Compound, Space group, Functional, Result
Ba3Mg2In7, "R-3m, rhombohedral", r2SCAN meta-GGA, field gradient Vzz (Mg) -0.73 ×10²¹ V/m²; field gradient's asymmetry (Mg) 0.00; quadrupole coupling size (Mg) 3.53 MHz; highest NQR line (Mg) 1.06 MHz
TlSrLaCuO5, "P4mm, tetragonal", r2SCAN shifted to the HSE06 gap, theoretical onset above band gap 1.07 eV; onset of direct absorption at 10 per μm 2.96 eV; direct absorption at 589 nm 0.00 per μm; efficiency of an ideal solar cell 0.5 μm thick by direct absorption 4.0 %